Calculated properties

When AlRh2Zn in Fm-3m, No. 225 is calculated with HISS, the calculated VBM–CBM gap is 0.00 eV. We ran r²SCAN on anatase HfO2 in I41/amd (at 3 GPa) and found that its volumetric change is -1.460 %.